Calculated properties

ZrMo3C2N2 (C2/m, no. 12), neutral C-on-N antisite defect (C_N), 32-atom supercell
functional: r2SCAN+rVV10
density of states within about 0.4 eV of the Fermi energy: 0.314 states/eV per atom

LaAuCu4 (F-43m, no. 216), neutral missing La atom (v_La), 24-atom supercell
functional: DFT-r2SCAN
density of states within about 0.4 eV of the Fermi energy: 0.444 states/eV per atom

CoZnSb (F-43m, no. 216), neutral missing Co atom (v_Co), 24-atom supercell
functional: MS-PBEl
density of states within about 0.4 eV of the Fermi energy: 0.669 states/eV per atom

WPt3 (P63/mmc, no. 194)
functional: HISS
density of states within about 0.4 eV of the Fermi energy: 0.412 states/eV per atom

SrCa2Pt9 (C2/m, no. 12)
functional: r2SCAN+SOC
density of states within about 0.4 eV of the Fermi energy: 0.557 states/eV per atom

MoIr7 (Fm-3m, no. 225), Ir-site Ni (Ni_Ir) (next to 10 Ir and 2 Mo), 1 of 28 replaced
functional: DFT-PBEsol
density of states within about 0.4 eV of the Fermi energy: 0.816 states/eV per atom

Hf4In2BN (P-3m1)
functional: rev-vdW-DF2
density of states within about 0.4 eV of the Fermi energy: 0.390 states/eV per atom

Ca3Pd7Ag2 (C2/m, no. 12), neutral missing Pd atom (v_Pd) (7-fold site), 36-atom supercell
functional: HSE12s
density of states within about 0.4 eV of the Fermi energy: 0.266 states/eV per atom